{"formula": "Mo5W2Al", "sg": "I4/mmm", "xc": "PET-OMat-S (machine-learned potential)", "ΔEf [eV per atom]": 0.0}